Computed values

formula  system  method  remark  result
bare TiN(100)  reaction MoO2Br2 → MoO2Br* + Br* at a full inhibitor layer of acetylacetone (enol) (bound by Hacac → C5H7O2* + ½ H2; 3.4 per nm²), 1.78 nm² cell  rev-vdW-DF2//r2SCAN+rVV10  not checked against measurements; from a constrained structure, not a true saddle; its electronic state is in doubt  transition-state energy (relative to the separated reactants) 0.23 eV; shift of the transition-state energy by the inhibitor (inhibited less uninhibited surface, each at its best site) 3.71 eV
clean (110) surface of tungsten  reaction SiH2I2 → SiH2I* + I* at a full inhibitor layer of butanethiol (bound by BuSH → C4H9* + S* + ½ H2; 2.7 per nm²), 1.48 nm² supercell  r2SCAN+rVV10  not checked against measurements; the inhibitors move aside, over an unknown barrier; the top may be a constrained point on the way into the layer  transition-state energy (relative to the separated reactants) 0.36 eV
amorphous Si$_{3}$N$_{4}$ film surface with NH$_{2}$ and NH site densities of 4.3 and 4.3 nm⁻², respectively  reaction [CH3O3S]* + Mo(CO)6 → [CH3O3S]Mo(CO)5* + CO at a full inhibitor layer of methanesulfonic acid (bound by MeSO3H + NH2* → CH3SO3* + NH3; 3.4 per nm²), 1.16 nm² supercell  optB88-vdW//r2SCAN+rVV10  not checked against measurements; its edge-sharing tetrahedra may be unusually reactive; one patch of a glass that a learned potential made; the slab has a lower form  transition-state energy (relative to the separated reactants) 0.49 eV; activation barrier (from the adsorbed state) 1.28 eV; reaction energy (from the separated reactants to the adsorbed products) 0.32 eV; reaction energy (from the separated reactants to the separated products) 0.32 eV
clean (110) surface of molybdenum  reaction MoO2Cl2 → MoOCl2* + O* at a full inhibitor layer of phenol (bound by phenol → C6H5O* + ½ H2; 2.6 per nm²), 1.54 nm² supercell  rev-vdW-DF2//r2SCAN+rVV10  not checked against measurements; from a constrained structure, not a true saddle  transition-state energy (relative to the separated reactants) -0.47 eV; activation barrier (from the adsorbed state) 0.15 eV; shift of the transition-state energy by the inhibitor (inhibited less uninhibited surface, each at its best site) 4.17 eV
amorphous HfO$_{2}$ with 6.7×10¹⁴ OH/cm²  reaction O-H* + HfCp(NMe2)3 → O-Hf(C5H5)(NMe2)2* + HNMe2 (HfCp(NMe2)3 = (cyclopentadienyl)tris(dimethylamido)hafnium) at a full inhibitor layer of (dimethylamino)trimethylsilane (bound by SiMe3(NMe2) + H* → SiC3H9* + C2H7N; 2.5 per nm²), 1.19 nm² supercell  HSE06-D3(BJ)//r2SCAN+rVV10  not checked against measurements; a surface atom is drawn up, over an unknown barrier; an unconfirmed saddle; one patch of a glass that a learned potential made  transition-state energy (relative to the separated reactants) 1.21 eV; activation barrier (from the adsorbed state) 2.16 eV; shift of the transition-state energy by the inhibitor (inhibited less uninhibited surface, each at its best site) 2.96 eV
amorphous fluorinated silicon oxide (SiOF) with 7 at.% fluorine (simulation cell Si$_{36}$F$_{8}$O$_{68}$)  reaction Si-F + HBr → Si-Br + HF of one molecule with one Si-F bond, cleavage of one 1.59 Å bond chosen for a low-lying transition state, between an attacked Si bonded to 1 F and 3 O and a leaving F bonded to 1 Si  rev-vdW-DF2 on r2SCAN+rVV10 geometries  barely checked against measurements; the glass is a bond-switching model; probably about 0.2 eV too low, to judge by coupled cluster on molecules  transition-state energy (relative to the free gas and the empty glass) 1.30 eV; activation barrier (from the molecule's lowest state beside the bond) 1.49 eV
bare Ru(0001)  reaction [C2H5O]* + Ru(chd)(CO)3 → [C2H5O]Ru(chd)(CO)2* + CO (Ru(chd)(CO)3 = tricarbonyl(1,3-cyclohexadiene)ruthenium) at a full inhibitor layer of ethanol (bound by EtOH → C2H5O* + ½ H2; 5.7 per nm²), less one molecule per cell,, 1.57 nm² cell  rev-vdW-DF2//r2SCAN+rVV10  not checked against measurements; from a constrained structure, not a true saddle; the top may be a constrained point on the way into the layer  transition-state energy (relative to the separated reactants) 0.57 eV
amorphous Al$_{2}$O$_{3}$ with 7.2×10¹⁴ OH/cm²  reaction [C6H6N]* + MoOF4 → F* + [C6H6N]MoOF3 at a full inhibitor layer of aniline (bound by aniline + OH* → C6H6N* + H2O; 4.5 per nm²), less one molecule per cell,, 1.11 nm² supercell  r2SCAN+rVV10  not checked against measurements; from a constrained structure, not a true saddle; one patch of a glass that a learned potential made; the slab has a lower form  transition-state energy (relative to the separated reactants) -0.20 eV; activation barrier (from the adsorbed state) 1.01 eV
densified SiO$_{2}$ glass  reaction Si-O + H2O → Si-OH + H-O of one molecule with one Si-O bond, one scissile bond of 1.65 Å selected for a low-lying transition state, with 4 O around the target Si and 2 Si around the leaving O, whose other bond is at 123° to it  r2SCAN+rVV10  barely checked against measurements; the glass is a bond-switching model; probably about 0.2 eV too low, to judge by coupled cluster on molecules  transition-state energy (relative to the free gas and the empty glass) 0.01 eV; activation barrier (from the molecule's lowest state beside the bond) 0.51 eV
organosilicate glass (SiCOH) with one methyl group to three Si (modelled as Si30C10O55H30)  reaction Si-CH3 + H2O → Si-OH + CH4 of one molecule with one Si-CH3 bond, at one 1.83 Å bond picked for a low product, with the attacked Si bonded to 3 O and 1 C, and the leaving C to 3 H and 1 Si at angles of 109°, 112° and 113° to the bond  rev-vdW-DF2 on r2SCAN+rVV10 geometries  barely checked against measurements; the glass is a bond-switching model; probably about 0.2 eV too low, to judge by coupled cluster on molecules  transition-state energy (relative to the free gas and the empty glass) 1.46 eV; activation barrier (from the molecule's lowest state beside the bond) 1.49 eV
clean (111) surface of copper  reaction HfI4 → HfI3* + I* at a full inhibitor layer of ethanol (bound by EtOH → C2H5O* + ½ H2; 4.7 per nm²), 1.48 nm² supercell  r2SCAN+rVV10  not checked against measurements; from a constrained structure, not a true saddle; includes a rearrangement of the surface; the inhibitors move aside, over an unknown barrier  transition-state energy (relative to the separated reactants) -1.32 eV; shift of the transition-state energy by the inhibitor (inhibited less uninhibited surface, each at its best site) 1.31 eV
hydroxylated monoclinic ZrO2(-111), with 4.5 bridging OH per nm²  reaction O-H* + HfCpCl3 → O-HfCl3* + CpH (HfCpCl3 = trichloro(cyclopentadienyl)hafnium), 1.33 nm² cell  r2SCAN+rVV10  this method missed its lab check on barriers; a higher saddle may lie on the way  transition-state energy (relative to the separated reactants) -1.84 eV
amorphous TiO2 with 4.1 OH per nm²  reaction [C2H5O]* + MoCl5 → Cl* + [C2H5O]MoCl4 at a full inhibitor layer of ethanol (bound by EtOH + OH* → C2H5O* + H2O; 4.1 per nm²), less one molecule per cell,, 1.46 nm² cell  r2SCAN+rVV10  not checked against measurements; from a constrained structure, not a true saddle; one patch of a glass that a learned potential made; the products lie above the transition state  transition-state energy (relative to the separated reactants) -1.06 eV
non-crystalline GeO$_{2}$  reaction Ge-O + H2 → Ge-H + H-O of one molecule with one Ge-O bond, average of 3 typical bonds  r2SCAN on r2SCAN+rVV10 geometries  barely checked against measurements; a learned potential made the glass; probably about 0.2 eV too low, to judge by coupled cluster on molecules; reducing the cations instead may be far more favourable  transition-state energy (relative to the free gas and the empty glass) 2.11 eV; activation barrier (from the molecule's lowest state beside the bond) 2.10 eV
hydrogenated amorphous silicon carbide (SiC:H) with 42% H (modelled as Si40C44H60)  reaction Si-H + NH3 → Si-NH2 + H2 of one molecule with one Si-H bond, at one 1.49 Å bond picked as typical, with the attacked Si bonded to 2 H and 2 C, and the leaving H to 1 Si  rev-vdW-DF2 on r2SCAN+rVV10 geometries  barely checked against measurements; the glass is a bond-switching model; probably about 0.2 eV too low, to judge by coupled cluster on molecules  transition-state energy (relative to the free gas and the empty glass) 1.96 eV; activation barrier (from the molecule's lowest state beside the bond) 1.95 eV
organosilicate glass (SiCOH) with CH2 as a quarter of its bridges (modelled as Si32C16O48H32)  reaction Si-C + H2O → Si-OH + H-C of one molecule with one Si-C bond, lowest found in a search over such bonds  PBE0-D3(BJ) on r2SCAN+rVV10 geometries  barely checked against measurements; the glass is a bond-switching model; probably about 0.2 eV too low, to judge by coupled cluster on molecules  transition-state energy (relative to the free gas and the empty glass) 1.59 eV
a-SiCN:H with 39 at.% H (modeled as Si$_{36}$N$_{22}$C$_{28}$H$_{54}$)  reaction Si-N + CH3OH → Si-OCH3 + H-N of one molecule with one Si-N bond, one 1.77 Å Si–N linkage selected for low TS energy, attack at the Si center bearing 2 N and 2 C, leaving N carrying 1 H and 2 Si at 116° and 118° to the linkage  PBE0-D3(BJ) on r2SCAN+rVV10 geometries  barely checked against measurements; the glass is a bond-switching model; probably about 0.2 eV too low, to judge by coupled cluster on molecules; the attacked bond doesn't fully break  transition-state energy (relative to the free gas and the empty glass) 0.38 eV; activation barrier (from the molecule's lowest state beside the bond) 0.94 eV
porous organosilicate glass (SiCOH) with two methyl groups to three Si (modelled as Si27C18O45H54)  reaction Si-CH3 + H2 → Si-H + CH4 of one molecule with one Si-CH3 bond, at one 1.83 Å bond picked for a low product, with the attacked Si bonded to 3 O and 1 C, and the leaving C to 3 H and 1 Si at angles of 110°, 110° and 111° to the bond  r2SCAN on r2SCAN+rVV10 geometries  barely checked against measurements; the glass is a bond-switching model; other bonds change too; probably about 0.2 eV too low, to judge by coupled cluster on molecules  transition-state energy (relative to the free gas and the empty glass) 3.05 eV; activation barrier (from the molecule's lowest state beside the bond) 2.71 eV
model ruthenium native oxide, disordered RuO$_{2}$ on Ru(0001), OH density 3.8 per nm²  reaction O-H* + Hf(NMe2)4 → O-Hf(NMe2)3* + HNMe2 (Hf(NMe2)4 = tetrakis(dimethylamido)hafnium) at a full inhibitor layer of (dimethylamino)trimethylsilane (bound by SiMe3(NMe2) + H* → SiC3H9* + C2H7N; 2.5 per nm²), less one molecule per cell,, 1.57 nm² supercell  r2SCAN+rVV10  not checked against measurements; one patch of a glass that a learned potential made; the top may be a constrained point on the way into the layer  transition-state energy (relative to the separated reactants) -0.29 eV; shift of the transition-state energy by the inhibitor (inhibited less uninhibited surface, each at its best site) 3.04 eV